Computed values

[r2SCAN] hexagonal Fe3Ni2Si3 [P6_3/mcm, no. 193]: crystallographic density Dx = 6.81 g/cc, signed distance to the hull of all other phases (positive above) = 17 meV per atom, energy of cohesion = 5.01 eV per atom, electronic density of states at the Fermi level N(EF) = 0.33 per eV per atom
[r2SCAN] rhombohedral Sc2ZrTi2N5 [R-3m, no. 166]: crystallographic density Dx = 5.39 g/cc, signed distance to the hull of all other phases (positive above) = 33 meV per atom, energy of cohesion = 6.74 eV per atom, electronic density of states at the Fermi level N(EF) = 0.27 per eV per atom
[r2SCAN] PdBi3 [P-1], no spin: crystallographic density Dx = 10.73 g/cc, energy of cohesion = 2.84 eV per atom, electronic density of states at the Fermi level N(EF) = 0.435 per eV per atom
[r²SCAN+rVV10] orthorhombic Ga4As2O9 [Pbam, no. 55]: crystallographic density Dx = 5.22 g/cc, signed distance to the hull of all other phases (positive above) = 12 meV per atom, energy of cohesion = 4.78 eV per atom
[r2SCAN] Si2B2O7 [P21/c]: crystallographic density Dx = 3.89 g/cc, signed distance to the hull of all other phases (positive above) = 216 meV per atom, energy of cohesion = 6.37 eV per atom
[r2SCAN] Cu3Cr2IrO6 [C2/m]: crystallographic density Dx = 7.18 g/cc, signed distance to the hull of all other phases (positive above) = 61 meV per atom, energy of cohesion = 4.93 eV per atom
[r²SCAN+rVV10] monoclinic CsIn2Te4 [C2/m, no. 12]: crystallographic density Dx = 5.31 g/cc, signed distance to the hull of all other phases (positive above) = 52 meV per atom, energy of cohesion = 2.92 eV per atom
[r2SCAN] rhombohedral Ca3Pd2 [R-3, no. 148]: crystallographic density Dx = 4.28 g/cc, energy of cohesion = 3.51 eV per atom, electronic density of states at the Fermi level N(EF) = 0.373 per eV per atom
[r2SCAN] LiSr2Mg2AlN4 [P21/c]: crystallographic density Dx = 3.84 g/cc, signed distance to the hull of all other phases (positive above) = 33 meV per atom, energy of cohesion = 4.10 eV per atom
[r²SCAN+rVV10] tetragonal WZnGa2 [I4/mmm, no. 139]: crystallographic density Dx = 11.20 g/cc, signed distance to the hull of all other phases (positive above) = 64 meV per atom, energy of cohesion = 4.02 eV per atom, electronic density of states at the Fermi level N(EF) = 0.08 per eV per atom
[r²SCAN+rVV10] cubic La4Ge3 [I-43d, no. 220]: crystallographic density Dx = 6.29 g/cc, energy of cohesion = 5.14 eV per atom, electronic density of states at the Fermi level N(EF) = 0.028 per eV per atom
[r²SCAN+rVV10] orthorhombic KLiBa2Th4N3F13 [Cmmm, no. 65]: crystallographic density Dx = 7.11 g/cc, signed distance to the hull of all other phases (positive above) = -1 meV per atom, energy of cohesion = 6.16 eV per atom
[r2SCAN] orthorhombic ZrGeSi [Cmcm, no. 63]: crystallographic density Dx = 6.07 g/cc, signed distance to the hull of all other phases (positive above) = 8 meV per atom, energy of cohesion = 5.39 eV per atom, electronic density of states at the Fermi level N(EF) = 0.20 per eV per atom
[r2SCAN] tetragonal Nb4WSi3 [I4/mcm, no. 140]: crystallographic density Dx = 8.46 g/cc, signed distance to the hull of all other phases (positive above) = -7 meV per atom, energy of cohesion = 6.60 eV per atom, electronic density of states at the Fermi level N(EF) = 0.53 per eV per atom
[PBEsol] orthorhombic CaY4AgSiBi [Fmmm, no. 69]: crystallographic density Dx = 5.93 g/cc, signed distance to the hull of all other phases (positive above) = 46 meV per atom, electronic density of states at the Fermi level N(EF) = 0.56 per eV per atom
[r2SCAN] Rb3Ti8O8N4 [P-3m1]: crystallographic density Dx = 4.77 g/cc, signed distance to the hull of all other phases (positive above) = 39 meV per atom, energy of cohesion = 6.03 eV per atom, electronic density of states at the Fermi level N(EF) = 0.31 per eV per atom